Calculated properties

compound	space group	functional	result
C₁₀H₁₂N₄O	#13	r2SCAN+SOC	energy separation of the spin-split valence bands 0.00 meV; VB spin-splitting coefficient α 0.00 eV Å; spin-orbit-induced spin splitting in the conduction band 0.00 meV; spin-splitting coefficient α for conduction electrons 0.00 eV Å
Cs1 Li1 Mo3 O10	#62	r2SCAN+SOC	energy separation of the spin-split valence bands 0.00 meV; VB spin-splitting coefficient α 0.00 eV Å; spin-orbit-induced spin splitting in the conduction band 0.00 meV; spin-splitting coefficient α for conduction electrons 0.00 eV Å
O4 Sc4 Se4 Ti1	#12	r2SCAN+SOC	energy separation of the spin-split valence bands 0.00 meV; VB spin-splitting coefficient α 0.00 eV Å; spin-orbit-induced spin splitting in the conduction band 0.00 meV; spin-splitting coefficient α for conduction electrons 0.00 eV Å
C11H13NO2	C2	r2SCAN+SOC	energy separation of the spin-split valence bands 0.00 meV; spin-orbit-induced spin splitting in the conduction band 0.00 meV
Bi3GaSe6	Cmc21	r2SCAN+SOC	energy separation of the spin-split valence bands 0.00 meV; VB spin-splitting coefficient α 0.10 eV Å; spin-orbit-induced spin splitting in the conduction band 610 meV
Cl6 Cu1 H1 K2	#14	r2SCAN+SOC	energy separation of the spin-split valence bands 0.00 meV; VB spin-splitting coefficient α 0.00 eV Å; spin-orbit-induced spin splitting in the conduction band 0.00 meV; spin-splitting coefficient α for conduction electrons 0.00 eV Å
F6 Fr5 Rb1	#12	r2SCAN+SOC	energy separation of the spin-split valence bands 0.00 meV; VB spin-splitting coefficient α 0.00 eV Å; spin-orbit-induced spin splitting in the conduction band 0.00 meV; spin-splitting coefficient α for conduction electrons 0.00 eV Å
Cl8 Fr1 Ga3	#12	r2SCAN+SOC	energy separation of the spin-split valence bands 0.00 meV; VB spin-splitting coefficient α 0.00 eV Å; spin-orbit-induced spin splitting in the conduction band 0.00 meV; spin-splitting coefficient α for conduction electrons 0.00 eV Å
K3IrO3	P63/mmc	r2SCAN+SOC	energy separation of the spin-split valence bands 0.00 meV; VB spin-splitting coefficient α 0.00 eV Å; spin-orbit-induced spin splitting in the conduction band 0.00 meV; spin-splitting coefficient α for conduction electrons 0.00 eV Å
C2 La1 Li1 N4	#11	r2SCAN+SOC	energy separation of the spin-split valence bands 0.00 meV; VB spin-splitting coefficient α 0.00 eV Å; spin-orbit-induced spin splitting in the conduction band 0.00 meV; spin-splitting coefficient α for conduction electrons 0.00 eV Å
Li1 Nb1 Ru1 Sn1	#216	r2SCAN+SOC	energy separation of the spin-split valence bands 0.00 meV; spin-orbit-induced spin splitting in the conduction band 0.00 meV; spin-splitting coefficient α for conduction electrons 0.06 eV Å
Ba1 O5 Ru1	#167	r2SCAN+SOC	energy separation of the spin-split valence bands 0.00 meV; VB spin-splitting coefficient α 0.00 eV Å; spin-orbit-induced spin splitting in the conduction band 0.00 meV; spin-splitting coefficient α for conduction electrons 0.00 eV Å
Hf1 Na1 Rb1 S3	#15	r2SCAN+SOC	energy separation of the spin-split valence bands 0.00 meV; VB spin-splitting coefficient α 0.00 eV Å; spin-orbit-induced spin splitting in the conduction band 0.00 meV; spin-splitting coefficient α for conduction electrons 0.00 eV Å
Li4 O6 Sn1 Ti1	#5	r2SCAN+SOC	energy separation of the spin-split valence bands 4 meV; spin-orbit-induced spin splitting in the conduction band 0.00 meV
C₆H₂N₃Cl₃	#4	r2SCAN+SOC	energy separation of the spin-split valence bands 0.00 meV; spin-orbit-induced spin splitting in the conduction band 6 meV
Pa1 S4 Y1	#12	r2SCAN+SOC	energy separation of the spin-split valence bands 0.00 meV; VB spin-splitting coefficient α 0.00 eV Å; spin-orbit-induced spin splitting in the conduction band 0.00 meV; spin-splitting coefficient α for conduction electrons 0.00 eV Å
C₆H₆O₇	#19	r2SCAN+SOC	energy separation of the spin-split valence bands 1 meV; spin-orbit-induced spin splitting in the conduction band 0.00 meV
RbIBr	I4/mmm	r2SCAN+SOC	energy separation of the spin-split valence bands 0.00 meV; VB spin-splitting coefficient α 0.00 eV Å; spin-orbit-induced spin splitting in the conduction band 0.00 meV; spin-splitting coefficient α for conduction electrons 0.00 eV Å
F8 K3 Na1 Zn2	#164	r2SCAN+SOC	energy separation of the spin-split valence bands 0.00 meV; VB spin-splitting coefficient α 0.00 eV Å; spin-orbit-induced spin splitting in the conduction band 0.00 meV; spin-splitting coefficient α for conduction electrons 0.00 eV Å
C12H8ClNO2S2	P-1	r2SCAN+SOC	energy separation of the spin-split valence bands 0.00 meV; VB spin-splitting coefficient α 0.00 eV Å; spin-orbit-induced spin splitting in the conduction band 0.00 meV; spin-splitting coefficient α for conduction electrons 0.00 eV Å
C7H12O2	P21	r2SCAN+SOC	energy separation of the spin-split valence bands 0.00 meV; spin-orbit-induced spin splitting in the conduction band 1 meV
Br1 Cl14 P3	#87	r2SCAN+SOC	energy separation of the spin-split valence bands 0.00 meV; VB spin-splitting coefficient α 0.00 eV Å; spin-orbit-induced spin splitting in the conduction band 0.00 meV; spin-splitting coefficient α for conduction electrons 0.00 eV Å
H1 I1 Na2	#129	r2SCAN+SOC	energy separation of the spin-split valence bands 0.00 meV; VB spin-splitting coefficient α 0.00 eV Å; spin-orbit-induced spin splitting in the conduction band 0.00 meV; spin-splitting coefficient α for conduction electrons 0.00 eV Å
GaSeCl	Pmn21	r2SCAN+SOC	energy separation of the spin-split valence bands 0.00 meV; VB spin-splitting coefficient α 0.08 eV Å; spin-orbit-induced spin splitting in the conduction band 0.00 meV; spin-splitting coefficient α for conduction electrons 0.23 eV Å
Hf2Pt2AlSb	I-42d	r2SCAN+SOC	energy separation of the spin-split valence bands 40 meV; spin-orbit-induced spin splitting in the conduction band 10 meV; spin-splitting coefficient α for conduction electrons 0.18 eV Å
Li2 Nb4 O11	#12	r2SCAN+SOC	energy separation of the spin-split valence bands 0.00 meV; VB spin-splitting coefficient α 0.00 eV Å; spin-orbit-induced spin splitting in the conduction band 0.00 meV; spin-splitting coefficient α for conduction electrons 0.00 eV Å
C₂₃H₂₈NO₃P	#1	r2SCAN+SOC	energy separation of the spin-split valence bands 0.00 meV; spin-orbit-induced spin splitting in the conduction band 0.00 meV
Fr2LiYI6	Fm-3m	r2SCAN+SOC	energy separation of the spin-split valence bands 0.00 meV; VB spin-splitting coefficient α 0.00 eV Å; split-off gap in the conduction band 0.058 eV; spin-orbit-induced spin splitting in the conduction band 0.00 meV; spin-splitting coefficient α for conduction electrons 0.00 eV Å
Cl6 Hf1 Zn1	#163	r2SCAN+SOC	energy separation of the spin-split valence bands 0.00 meV; VB spin-splitting coefficient α 0.00 eV Å; spin-orbit-induced spin splitting in the conduction band 0.00 meV; spin-splitting coefficient α for conduction electrons 0.00 eV Å
Al(C₄O₄)(OH)·3H₂O	#2	r2SCAN+SOC	energy separation of the spin-split valence bands 0.00 meV; VB spin-splitting coefficient α 0.00 eV Å; spin-orbit-induced spin splitting in the conduction band 0.00 meV; spin-splitting coefficient α for conduction electrons 0.00 eV Å
Cs2 O6 Pb1 Te2	#166	r2SCAN+SOC	energy separation of the spin-split valence bands 0.00 meV; VB spin-splitting coefficient α 0.00 eV Å; spin-orbit-induced spin splitting in the conduction band 0.00 meV; spin-splitting coefficient α for conduction electrons 0.00 eV Å
C6H13NO4	P2/c	r2SCAN+SOC	energy separation of the spin-split valence bands 0.00 meV; VB spin-splitting coefficient α 0.00 eV Å; spin-orbit-induced spin splitting in the conduction band 0.00 meV; spin-splitting coefficient α for conduction electrons 0.00 eV Å